At the HSE06 on r2SCAN geometries level, an In atom (bonded to 5 O and 1 H; to 5 O without the defect; 2.04 Å from the defect) at interstitial H (charge -1; as H on metal; nearest metals In at 1.9 Å, In at 2.0 Å, In at 2.8 Å, Zn at 3.0 Å and In at 3.2 Å) in amorphous In-Zn mixed oxide with a molar In-to-Zn ratio of 5:1 (remark: such values missed their lab check, which had only other elements; a learned potential made the glass; usually not the lowest form at this charge; includes a lasting rearrangement of the glass) shows an indium-115 quadrupolar coupling C_Q of 167 MHz.
According to LAK on r2SCAN geometries, an In atom (bonded to 6 O; 3.74 Å from the defect) at an O vacancy (charge +2; the missing O was bonded to 3 In and 1 Zn; nearest metals Zn at 2.0 Å, In at 2.4 Å, In at 2.5 Å, In at 2.6 Å and In at 3.3 Å) in amorphous In-Zn oxide (In:Zn = 2:1) (remark: such values missed their lab check, which had only other elements; a learned potential made the glass) has an indium-115 quadrupolar coupling C_Q of -107 MHz.
At the DFT (r2SCAN) level, an In atom (bonded to 5 O; 3.79 Å from the defect) at an O vacancy (charge +2; the missing O was bonded to 2 In and 1 Ga; nearest metals Ga at 2.1 Å, In at 2.4 Å, In at 2.4 Å, In at 3.5 Å and Ga at 3.7 Å) in a-InGaZnO (In:Ga:Zn = 3:2:1) (remark: such values missed their lab check, which had only other elements; a learned potential made the glass) shows an indium-115 quadrupolar coupling C_Q of 263 MHz and a quadrupolar asymmetry parameter ηQ of 0.48.
At the DFT (r2SCAN) level, an In atom (bonded to 5 O and 1 H; to 5 O without the defect; 1.95 Å from the defect) at an O vacancy holding one H (charge -1; as H on metal; the missing O was bonded to 2 In and 2 Zn; nearest metals Zn at 1.7 Å, Zn at 2.0 Å, In at 2.1 Å, In at 2.1 Å and In at 3.1 Å) in a-InGaZnO (In:Ga:Zn = 1:1:2) (remark: such values missed their lab check, which had only other elements; a learned potential made the glass; it may ionize in a larger cell; metals trap two of the electrons, and in HSE06 such forms are almost never as stable as charge +1; the sign means little, as η is near 1) shows an indium-115 quadrupolar coupling C_Q of -154 MHz and a quadrupolar asymmetry parameter ηQ of 0.90.
At the LAK on r2SCAN geometries level, an In atom (with a share of the trapped electrons; neighbours O at 2.10, 2.21, 2.23 and 2.56 Å; nearest metal Zn at 2.57 Å; 2.73 Å from the defect) at interstitial H (charge -1; as a hydroxyl; nearest metals Zn at 2.4 Å, Zn at 2.4 Å, Zn at 2.4 Å, Ga at 2.6 Å and In at 2.7 Å) in amorphous In-Ga-Zn oxide (In:Ga:Zn = 1:3:2) (remark: such values missed their lab check, which had only other elements; a learned potential made the glass; metals trap two of the electrons, and in HSE06 such forms are almost never as stable as charge +1; includes a lasting rearrangement of the glass) shows an indium-115 quadrupolar coupling C_Q of -433 MHz and a quadrupolar asymmetry parameter ηQ of 0.17.
At the DFT (r2SCAN) level, an In atom (bonded to 5 O at 2.08 to 2.27 Å) in amorphous In-Zn mixed oxide with a molar In-to-Zn ratio of 1:1 (no defects, quench #6) (remark: such values missed their lab check, which had only other elements; a learned potential made the glass) shows an indium-115 quadrupolar coupling C_Q of -160 MHz and a quadrupolar asymmetry parameter ηQ of 0.81.
At the LAK on r2SCAN geometries level, an In atom (bonded to 6 O; 2.21 Å from the defect) at an O vacancy (charge +2; the missing O was bonded to 1 In, 2 Ga and 1 Zn; nearest metals In at 2.2 Å, Ga at 2.3 Å, Ga at 2.3 Å, Zn at 2.4 Å and Ga at 3.2 Å) in a-InGaZnO (In:Ga:Zn = 1:2:1) (remark: such values missed their lab check, which had only other elements; a learned potential made the glass; includes a lasting rearrangement of the glass) shows an indium-115 quadrupolar coupling C_Q of 159 MHz.
At the DFT (r2SCAN) level, an In atom (bonded to 6 O at 2.12 to 2.25 Å) (the higher in coupling of 2 such) in a-InGaZnO (In:Ga:Zn = 3:1:1) (no defects, quench #7) (remark: such values missed their lab check, which had only other elements; a learned potential made the glass) shows an indium-115 quadrupolar coupling C_Q of 116 MHz and a quadrupolar asymmetry parameter ηQ of 0.87.
According to HSE06 on r2SCAN geometries, an In atom (bonded to 6 O; 3.59 Å from the defect) at an O vacancy holding one H (charge +1; as H on metal; the missing O was bonded to 2 In and 2 Zn; nearest metals Zn at 1.8 Å, In at 2.0 Å, In at 2.5 Å, Zn at 2.7 Å and In at 3.5 Å) in amorphous In-Ga-Zn oxide (In:Ga:Zn = 2:1:3) (remark: such values missed their lab check, which had only other elements; a learned potential made the glass) has an indium-115 quadrupolar coupling C_Q of -171 MHz.
According to DFT (r2SCAN), an In atom (bonded to 5 O; 3.96 Å from the defect) at interstitial H (charge -1; as H on metal; nearest metals Ga at 1.6 Å, Zn at 1.8 Å, In at 2.5 Å, Zn at 2.7 Å and Ga at 3.1 Å) in a-InGaZnO (In:Ga:Zn = 4:1:1) (remark: such values missed their lab check, which had only other elements; a learned potential made the glass; usually not the lowest form at this charge; includes a lasting rearrangement of the glass) has an indium-115 quadrupolar coupling C_Q of 252 MHz and a quadrupolar asymmetry parameter ηQ of 0.37.
At the DFT (r2SCAN) level, an In atom (bonded to 5 O; 2.87 Å from the defect) at an O vacancy holding one H (charge +1; as H on metal; the missing O was bonded to 2 In and 2 Zn; nearest metals Zn at 2.0 Å, Zn at 2.0 Å, In at 2.2 Å, In at 2.9 Å and Zn at 3.2 Å) in amorphous In-Zn mixed oxide with a molar In-to-Zn ratio of 1:5 (remark: such values missed their lab check, which had only other elements; a learned potential made the glass) shows an indium-115 quadrupolar coupling C_Q of 248 MHz and a quadrupolar asymmetry parameter ηQ of 0.24.
According to HSE06 on r2SCAN geometries, an In atom (bonded to 6 O at 2.12 to 2.30 Å) in a-InGaZnO (In:Ga:Zn = 5:1:6) (no defects, quench #5) (remark: such values missed their lab check, which had only other elements; a learned potential made the glass) has an indium-115 quadrupolar coupling C_Q of 132 MHz.
According to LAK on r2SCAN geometries, an In atom (bonded to 6 O; 3.58 Å from the defect) at interstitial H (charge -1; as a hydroxyl; nearest metals In at 2.5 Å, In at 2.6 Å, In at 2.8 Å, In at 2.9 Å and In at 3.3 Å) in In2O3 in the amorphous state (remark: such values missed their lab check, which had only other elements; a learned potential made the glass; it may ionize in a larger cell; metals trap two of the electrons, and in HSE06 such forms are almost never as stable as charge +1) has an indium-115 quadrupolar coupling C_Q of 84 MHz.
According to HSE06 on r2SCAN geometries, an In atom (bonded to 5 O; to 6 O without the defect; 3.65 Å from the defect) at an O vacancy holding one H (charge +1; as H on metal; the missing O was bonded to 2 In and 2 Ga; nearest metals Ga at 1.8 Å, Ga at 2.6 Å, In at 2.7 Å, Ga at 3.5 Å and Ga at 3.5 Å) in amorphous In-Ga mixed oxide with a molar In-to-Ga ratio of 2:1 (remark: such values missed their lab check, which had only other elements; a learned potential made the glass; includes a lasting rearrangement of the glass) has an indium-115 quadrupolar coupling C_Q of -293 MHz.
At the LAK on r2SCAN geometries level, an In atom (bonded to 5 O; to 6 O without the defect; 2.23 Å from the defect) at an O vacancy (charge 0; the missing O was bonded to 3 In; nearest metals In at 1.6 Å, In at 2.2 Å, In at 2.6 Å, In at 2.8 Å and Ga at 3.0 Å) in amorphous In-Ga mixed oxide with a molar In-to-Ga ratio of 3:1 (remark: such values missed their lab check, which had only other elements; a learned potential made the glass) shows an indium-115 quadrupolar coupling C_Q of -99 MHz.
At the LAK on r2SCAN geometries level, an In atom (neighbours O at 2.09, 2.09, 2.12, 2.18, 2.32 and 2.35 Å; nearest metal Ga at 3.03 Å; 2.92 Å from the defect) at interstitial H (charge +1; as a hydroxyl; nearest metals In at 2.8 Å, In at 2.9 Å, In at 2.9 Å, In at 3.0 Å and In at 3.0 Å) in a-InGaZnO (In:Ga:Zn = 10:1:1) (remark: such values missed their lab check, which had only other elements; a learned potential made the glass; includes a lasting rearrangement of the glass) shows an indium-115 quadrupolar coupling C_Q of -135 MHz and a quadrupolar asymmetry parameter ηQ of 0.77.
At the HSE06 on r2SCAN geometries level, an In atom (bonded to 6 O at 2.15 to 2.28 Å) in a-InGaZnO (In:Ga:Zn = 1:4:1) (no defects, quench #4) (remark: such values missed their lab check, which had only other elements; a learned potential made the glass) shows an indium-115 quadrupolar coupling C_Q of 76 MHz.
At the HSE06 on r2SCAN geometries level, an In atom (bonded to 5 O; 2.93 Å from the defect) at an O vacancy (charge 0; the missing O was bonded to 1 In and 3 Zn; nearest metals Zn at 1.5 Å, Zn at 1.7 Å, Zn at 1.8 Å, In at 2.8 Å and In at 2.9 Å) in amorphous In-Zn mixed oxide with a molar In-to-Zn ratio of 1:2 (remark: such values missed their lab check, which had only other elements; a learned potential made the glass) shows an indium-115 quadrupolar coupling C_Q of 151 MHz.
At the DFT (r2SCAN) level, an In atom (bonded to 6 O at 2.10 to 2.22 Å) in amorphous In-Ga oxide (In:Ga = 1:2) (defect-free, quenched sample 6) (remark: such values missed their lab check, which had only other elements; a learned potential made the glass) shows an indium-115 quadrupolar coupling C_Q of 127 MHz and a quadrupolar asymmetry parameter ηQ of 0.62.
According to HSE06 on r2SCAN geometries, an In atom (bonded to 6 O; to 5 O without the defect; 2.55 Å from the defect) at interstitial H (charge -1; as a hydroxyl; nearest metals Ga at 2.4 Å, In at 2.5 Å, In at 2.6 Å, Ga at 2.6 Å and Ga at 2.8 Å) in amorphous In-Ga oxide (In:Ga = 1:1) (remark: such values missed their lab check, which had only other elements; a learned potential made the glass; it may ionize in a larger cell; metals trap two of the electrons, and in HSE06 such forms are almost never as stable as charge +1; includes a lasting rearrangement of the glass) has an indium-115 quadrupolar coupling C_Q of 175 MHz.